First-principles data

| Formula | Space group | Method | Remark | Result |
|---|---|---|---|---|
| CaLaPt2Ni6B2 | P6/mmm | PET-OMat-S (machine-learned potential) | - | formation energy -0.53 eV per atom |
| rhombohedral PbGe8C | #160 | MACE-MPA-0 (machine-learned potential) | without LO-TO splitting | highest-frequency Γ mode without LO–TO splitting 463 cm^-1 |
| rhombohedral intermetallic Ru2RhNi2Ti5 | #166 | DFT-PBEsol | - | formation energy -0.59 eV per atom |
| tetragonal intermetallic Au4Cu3Hg | #139 | DFT-r2SCAN | - | lowest Γ-point phonon frequency excluding acoustic modes (imaginary reported as negative) 55.37 cm^-1 |